PBEsol run on tetragonal ScMnS2 [P4/mmm] finished: electronic density of states near the Fermi level (within about 0.4 eV) = 0.491 states/eV per atom, near-EF spin polarization = -38.51 %, isotropic shear modulus μ (Hill approximation) = 45.76 GPa, Young's modulus (Voigt–Reuss–Hill average) = 115.9 GPa, largest on-site spin moment = 3.954 μB, ΔE_mix vs. Fm-3m ScS and Fm-3m MnS = -13.48 meV atom⁻¹
optB86b-vdW run on orthorhombic Ir2Rh (001) [Immm], 16.2 Å thick finished: electronic density of states near the Fermi level (within about 0.2 eV) = 1.336 states/eV per atom
PBEsol run on rh-indium oxide, substitutional Cu impurity at the In site (Cu_In), dopant: Cu, 25% finished: computed largest gap near EF = 0.246 eV, computed E_LUMO − E_HOMO = 0.246 eV [lab value: undoped In2O3 (corundum type, R-3c): band gap 3.0 eV (approximate)]
PBEsol run on orthorhombic cesium tetrachloroaluminate [Pnma], neutral Cl monovacancy (V_Cl) (site 1 of 3), cell size N_atoms = 24 finished: net spin magnetisation per cell = 1 μB, largest on-site spin moment = 0.219 μB
v2-sregTM run on tetragonal Sn2TiO4 [P4_2/mbc], substitutional H impurity at the O site (H_O) (next to 1 Sn and 2 Ti), 1-in-16 replacement finished: net spin magnetisation per cell = 1.002 μB, largest on-site spin moment = 0.422 μB
PBEsol run on trigonal TlHgInCl6 [P312], neutral interstitial H (H_i), supercell size: 27 atoms, reference: pure elements finished: defect formation enthalpy ΔHf = 1.29 eV
r2SCAN run on tetragonal HfZr2C3 (110) [I4/mmm], 9.3 Å thick finished: electronic density of states near the Fermi level (within about 0.2 eV) = 0.145 states/eV per atom
PET-OMat-S (machine-learned potential) run on cubic HfIrCoAl [F-43m] finished: lowest zone-center optical phonon frequency (negative if imaginary) = 158.1 cm^-1
PBEsol run on triclinic Ag4Cd2Si2SeSTe6 [P1] finished: volume per atom = 28.5 Å3/atom
SevenNet-0 (machine-learned potential) run on hexagonal Fe6GeGa [P-6m2] finished: E_form = -0.18 eV/atom
r2SCAN run on triclinic Sc3Te2S2 [P-1], substitutional Se impurity at the S site (Se_S), 1-in-10 replacement finished: electronic density of states near the Fermi level (within about 0.4 eV) = 0.332 states/eV per atom
r2SCAN run on trigonal PdAu3Sn6 (11-20) [P3m1], 9.0 Å thick finished: average distance from each atom to its closest neighbor = 2.735 Å, slab thickness d between the centres of the outermost atoms = 7.208 Å, smallest interatomic separation = 2.606 Å
HSE06 run on triclinic Au2GeBi2 (010) [P-1], 12.0 Å thick finished: work function Φ = 4.09 eV
PET-OMat-S (machine-learned potential) run on trigonal In3GaAl4P8 [P3m1], substitutional B impurity at the Al site (B_Al) (site 2 of 4), 1-in-12 replacement finished: substitution energy = 2.16 eV
TASK run on orthorhombic Al2BiSbO8 [Cmmm], substitutional Hg impurity at the Al site (Hg_Al), 1-in-4 replacement (remark: doubtful) finished: net spin magnetisation per cell = 0.499 μB, largest on-site spin moment = 0.113 μB
CAM-B3LYP run on cubic NaRa2O6At [Fm-3m] finished: computed E_LUMO − E_HOMO = 5.519 eV